Computed values

According to r2SCAN, the Au2Rh2Ti3(001) surface (I4/mmm, tetragonal) has a workfunction of 4.15 eV.
According to r2SCAN, the (211) surface of Na4Pt7Ga6 (Im-3m) has a workfunction of 3.43 eV.